First-principles data

1. LaPtGe(101) surface [Pnma]: r2SCAN workfunction 2.70 eV
2. SrNi2 [Fd-3m], (111) surface, no spin: PBE workfunction 2.33 eV
3. LuAuPb [F-43m], (100) surface: r2SCAN+rVV10 workfunction 3.80 eV
4. AlB2-type ThAl2(11-20) surface: r2SCAN+rVV10 workfunction 4.15 eV
5. LiCoAs [P4/nmm], (001) surface, no spin: r2SCAN+rVV10 workfunction 2.99 eV
6. BaAg2Ge2(103) surface [I4/mmm]: PBE workfunction 3.44 eV
7. fluorite-type PtAl2 [Fm-3m], (331) surface: r2SCAN workfunction 4.46 eV
8. LaRh3B2(10-1) surface [C2/m]: r2SCAN workfunction 3.76 eV
9. B2 PdBe(110) surface [Pm-3m]: PBE workfunction 4.98 eV
10. tetragonal BaNi2As2 [I4/mmm], (101) surface, no spin: r2SCAN+rVV10 workfunction 4.20 eV
11. WAs2 (tungsten diarsenide) [C2/m], (20-1) surface plane: r2SCAN+rVV10 workfunction 5.13 eV
12. Sr2Pt2In(11-1) surface [C2/c]: r2SCAN workfunction 2.96 eV
13. Pt2In3(11-20) surface [P-3m1]: r2SCAN+rVV10 workfunction 4.65 eV
14. B19 WIr(100) surface: PBE workfunction 4.96 eV
15. PdTlPbBi(100) surface [Cmc21]: r2SCAN+rVV10 workfunction 4.11 eV
16. HgMo6S8 [R-3], (11-20) surface: r2SCAN workfunction 5.32 eV
17. SrIr2Si2 [I4/mmm], (001) surface: PBE workfunction 1.69 eV
18. rock-salt scandium monosulfide(100) surface [Fm-3m]: r2SCAN workfunction 2.73 eV
19. BaPd2Ge2(001) surface [I4/mmm]: r2SCAN+rVV10 workfunction 1.46 eV
20. Nb2WTc(110) surface [Fm-3m]: r2SCAN+rVV10 workfunction 4.62 eV
21. Al [Fm-3m], (311) surface: PBE workfunction 4.17 eV; vs expt.: Al (Fm-3m): work function = 4.28 eV (clean metal electrode)
22. CsTh3As4 [R-3m], (0001) surface: PBE workfunction 1.09 eV
23. marcasite-type osmium diantimonide(001) surface: r2SCAN+rVV10 workfunction 4.55 eV
24. LaThN2(021) surface [Pmmn]: r2SCAN workfunction 2.32 eV
25. Sr2PdAs2(211) surface [Immm]: r2SCAN workfunction 3.37 eV
26. CrB-type tantalum monoboride(010) surface: PBE workfunction 4.21 eV; vs expt.: TaB (Cmcm): work function = 2.89 eV
27. MgRh2Sn [Fm-3m], (110) surface: r2SCAN workfunction 4.49 eV
28. CeRh2 [Fd-3m], (110) surface: PBE workfunction 3.27 eV
29. BaPtSi3(100) surface [I4mm]: PBE workfunction 3.57 eV
30. CaBi2(021) surface [Cmcm]: PBE workfunction 4.01 eV
31. Th2S3 [Pnma], (100) surface: PBE workfunction 3.38 eV
32. TlTe (thallium monotelluride) [Fm-3m], (100) surface plane: PBE workfunction 4.97 eV